DFT results

## ordered RhCd0.5Zn1.5 in Cmmm, No. 65
HSE results
density of states N(E) averaged over approximately E_F ± 0.2 eV: 0.287 states/eV per atom

## CsLi2TeCl in I4mm
GGA-PBEsol results
effective mass of electrons: 0.40 m_e

## zinc-blende indium monoantimonide in F-43m, No. 216, biaxial ε_∥ = +3%, (111) plane
GGA-PBEsol results
lowest ω_opt(Γ) (< 0 if imaginary): 160.4 cm⁻¹
directionally averaged lattice thermal conductivity κ_L at 300 K: 11.72 W/(m·K)
lattice contribution to the thermal conductivity normal to the c axis at 300 K: 11.55 W/(m·K)
lattice thermal conductivity κ_L along c at 300 K: 12.06 W/(m·K)
mean phonon thermal conductivity κ_ph at 300 K, excluding phonon-isotope scattering: 11.78 W/(m·K)
experiment: unstrained InSb (F-43m): thermal conductivity = 16 W/(m K) (300 K, lattice part), thermal conductivity = 15.9 W/(m K) (298 K); unstrained InSb (sphalerite, F-43m): thermal conductivity = 16 W/(m K) (300 K)

## ZrTiHf2O8 in C222
r²SCAN results
volume per atom: 13.4 Å³/atom

## ZnAlBTe4 in I-4, No. 82
r²SCAN results
volume per atom: 28.4 Å³/atom

## ZnCu in P-6m2, No. 187
GGA-PBEsol results
intrinsic resistivity at 300 K: 4.0 uOhm cm
experiment: ZnCu (Pm-3m): resistivity = 6 μΩ cm (298 K)

## In2YSi2 in I4/mmm
LDA (VWN) results
density of states N(E) averaged over approximately E_F ± 0.2 eV: 0.556 states/eV per atom

## MoGaOBr4 in C2, No. 5, using the MoGaOCl4 cell parameters
HSE results
net magnetic moment μ: 0.14 μB/atom

## TaNbMoSi6 in P2, No. 3
LDA (VWN) results
calculated bandgap energy: 0.00 eV

## ordered Ga0.5Al0.5N in Pmc21, No. 26, biaxial ε_∥ = -1%, (001) plane
GGA-PBEsol results
calculated bandgap energy: 3.02 eV

## Al2B3P5 in Imm2, No. 44
GGA-PBEsol results
volume per atom: 14.6 Å³/atom

## Mg2Hg2STe3 in Pmm2, No. 25
rVV10+SOC results
B_0: 38 GPa

## Fe7CoN2 in I4/mmm, No. 139
PBEsol+SOC results
net magnetic moment μ: 1.83 μB/atom

## ZrIrCoAl in F-43m, No. 216, biaxial ε_∥ = +2.4%, (001) plane
r²SCAN results
volume per atom: 15.5 Å³/atom

## vanadium disilicide in Fm-3m, No. 225
mBEEF results
formation energy from the elements: 0.37 eV/atom
experiment: VSi2 (hexagonal, P6222): formation enthalpy = -122.2 kJ/mol, or -0.4222 eV/atom (298 K)

## Zn2GeSiN4 in I-42m, No. 121, uniaxial strain ε = -2% along [001]
GW (G0W0@r²SCAN) results
calculated min. direct gap: 3.455 eV